DFT results

Formula; Space group; Case; Functional; Remark; Result
MoWSe2Te2; P21/m; (001) in-plane biaxial strain of +1.6%; PBE+D3(BJ); -; "density of states within about 0.4 eV of the Fermi level 0.323 states/eV per atom; energy relative to the unstrained cell 5.730 meV/atom; mean in-plane stress, positive in tension 2.515 GPa"
CuFeLa4O8; Cmmm; (010) in-plane biaxial strain of +0.8%; PBEsol; doubtful; "density of states within about 0.4 eV of the Fermi level 0.100 states/eV per atom; spin polarisation near the Fermi level -16.42 %"
CuMnP; Pnma; -; LDA; doubtful; density of states within about 0.4 eV of the Fermi level 0.560 states/eV per atom
LaMnZn2; P4/mmm; spins ferromagnetic; PW91; -; "density of states within about 0.4 eV of the Fermi level 0.777 states/eV per atom; spin polarisation near the Fermi level -15.00 %; largest spin moment on one atom 3.347 μB"